formula, space group, case, theory, result
Nb₂ScLuO₈, "P2, monoclinic", -, r2SCAN, directionally averaged hole effective mass (harmonic mean) 2.323 m_0
CoC4N2H4Cl2, -, "P substituting for C in a sheet, 1 in 8", r2SCAN+rVV10, total spin magnetic moment of the cell 3 μ_B; highest spin magnetic moment among all atomic sites 1.073 μ_B